Calculated properties

formula  symmetry  theory  wavelength at the reflectance minimum [nm]  reflectance at the dip [%]
BaIn  No. 63  r²SCAN  650  50
Y3MgPt12  No. 123  r²SCAN  740  47